First-principles data

half-Heusler TiRhSb (F-43m) by r2SCAN => density 7.96 g/cm³, cohesive energy 5.16 eV/atom
Al2S3 (R-3c) by r2SCAN+rVV10 => density 2.92 g/cm³, energy above competing phases 27 meV/atom, cohesive energy 4.57 eV/atom; vs lab value: density 2.36 g/cm³ (γ); Al2S3 (P61): cohesive energy 4.59 eV per atom (heats of formation)
Mg2GeO4 (Pnma) by r2SCAN+rVV10 => density 4.08 g/cm³, cohesive energy 5.33 eV/atom; vs lab value: density 4.04 g/cm³ (olivine)
NaZnIn$_{2}$(PO$_{4}$)$_{3}$ (C2/c, monoclinic) by r2SCAN => density 4.34 g/cm³, energy above competing phases 2 meV/atom, cohesive energy 4.98 eV/atom
Sr3LaAs2Te (C2) by r2SCAN => density 5.10 g/cm³, energy above competing phases 82 meV/atom, cohesive energy 3.99 eV/atom
Ba$_{2}$B$_{2}$O$_{5}$ (Pbcn, orthorhombic) by r2SCAN => density 5.05 g/cm³, energy above competing phases 24 meV/atom, cohesive energy 6.36 eV/atom
TaN$_{2}$H (R3m, rhombohedral) by r2SCAN+rVV10 => density 7.98 g/cm³, energy above competing phases 119 meV/atom, cohesive energy 5.92 eV/atom
TiAu$_{2}$ (I4/mmm, tetragonal) by r2SCAN => density 14.48 g/cm³, energy above competing phases -61 meV/atom, cohesive energy 4.30 eV/atom, states at Fermi level 0.41 per eV per atom
Nd$_{3}$Pt$_{2}$ (R$\bar{3}$, rhombohedral) by r2SCAN => density 10.31 g/cm³, energy above competing phases 10 meV/atom, states at Fermi level 0.90 per eV per atom
Tl$_{4}$Au$_{3}$Te$_{4}$ (C2/m, monoclinic) by r2SCAN+rVV10 => density 9.64 g/cm³, energy above competing phases 44 meV/atom, cohesive energy 2.99 eV/atom, states at Fermi level 0.16 per eV per atom
Sc3Hf6Ti3AsTe23 (P31m) by r2SCAN => density 6.19 g/cm³, energy above competing phases 92 meV/atom, cohesive energy 4.23 eV/atom, states at Fermi level 0.33 per eV per atom
beta-Ba$_{2}$TiO$_{4}$ by r2SCAN => density 5.16 g/cm³, energy above competing phases -21 meV/atom, cohesive energy 6.16 eV/atom; vs lab value: density 5.3 g/cm³ (pycnometric)